At the PBEsol level, NaAlSbH (R3m) (remark: doubtful; without LO-TO splitting) shows a top optical phonon of 1577 cm-1.
According to r2SCAN, MgHfAs2 (R-3m) has a density of states within about 0.2 eV of the Fermi level of 0.144 states/eV per atom.